| formula | space group | case | functional | longest Mo bond length in the first coordination shell [Å] | strain perpendicular to the (010) plane [%] |
|---|---|---|---|---|---|
| Mo2VReS8 | Pmm2 | ε_biax = -1.2% in the (010) plane | r2SCAN+D3(BJ) | 2.412 | 0.360 |